First-principles data

[Meep, on r2SCAN with the gap of HSE06] Hg2ZnTe3 (Cc): wire-grid extinction ratio (ER) at λ = 248 nm = 37.4 dB, wire grid polarizer transmission (248 nm) = 43 %
[Meep, on r2SCAN+U with the gap of HSE06] ordered W0.5Mo0.5O3 (P-1): wire-grid extinction ratio (ER) at λ = 248 nm = 56.3 dB, wire grid polarizer transmission (248 nm) = 41 %
[an index that was given by hand] bismuth oxysulphide (Pnnm), gap: HSE06, wavelength: 248, period: 100, width: 30, height: 150 (remark: with an index that was given by hand): wire-grid extinction ratio (ER) at λ = 248 nm = 35.3 dB, wire grid polarizer transmission (248 nm) = 44 %, real part of the film's complex refractive index at 248 nm = 2.40, imaginary refractive index k of the film at 248 nm = 1.67
[Meep, on r2SCAN+U with the gap of HSE06] tetragonal PbTiO3 (P4mm): wire-grid extinction ratio (ER) at λ = 248 nm = 25.5 dB, wire grid polarizer transmission (248 nm) = 39 %